Computed values

Q: What does HSE06-D3(BJ)//r²SCAN+rVV10 give for the reaction O-H* + SiH3(NEt2) → O-SiH3* + HNEt2 (first ligand exchange) on α-cristobalite SiO₂(101) with a single-silanol density of 4.9 nm⁻² (cell area 1.63 nm²)?
A: The energy of the slab's lowest unoccupied state relative to the vacuum level after reaction and removal of any gas-phase product is -1.30 eV.

Task: estimate the r²SCAN+rVV10 result for the etch step (*C)2(*CH)CH + CH3(g) → (*C)2(*CH)C• + CH4(g) (CH3• taking H) on dimer-reconstructed diamond(100)-(2×1) capped with one H per dimer atom (cell area 1.01 nm²) (remark: its k-points omit Γ, so the gap may be too wide).
Answer: slab LUMO energy vs. vacuum after reaction, with any gas-phase product removed -1.73 eV